Computed values

* Co in P63/mmc, in shear on (10-10) along [0001], other stresses relaxed: DFT-PBEsol net magnetic moment of the 2-atom cell under a shear strain of 10.5% 3.17 μ_B, net magnetic moment of the 2-atom cell under a shear strain of 10.9% 3.18 μ_B, net magnetic moment of the 2-atom cell under a shear strain of 11.4% 3.18 μ_B, net magnetic moment of the 2-atom cell under a shear strain of 12.2% 3.2 μ_B, net magnetic moment of the 2-atom cell under a shear strain of 14% 3.23 μ_B
* Sc-substituted polar orthorhombic Hf$_{0.25}$Zr$_{0.75}$O$_{2}$ with Sc on 12.5% of cation sites and 3.12% of the O sites vacant to compensate it, zero stress, single Zr$_{21}$Hf$_{7}$Sc$_{4}$O$_{62}$ SQS cell, homogeneous polarization switching with polar and spacer layers interchanged: DFT-r2SCAN (remark: not checked against measurements) activation barrier for ferroelectric switching 30.6 meV per formula unit, energy of the switched state relative to the initial state, with the dopant sites unchanged 25.1 meV per formula unit, P$_{sp}$ (half the switching charge along c) 38.3 μC/cm2